rock-salt zirconium mononitride (Fm-3m), (001) facet, 13.7 Å thick layer by optB88-vdW -> density of states within about 0.2 eV of the Fermi energy 0.309 states/eV per atom
InAlO<sub>3</sub> (Imma) by PBE -> length of lattice vector a 5.317 Å, lattice parameter b 7.609 Å, unit cell dimension c 5.108 Å, ρ 6.101 g/cc, average nearest-neighbour interatomic distance 1.961 Å, mean interatomic distance between indium and its 5 nearest neighbouring atoms 2.196 Å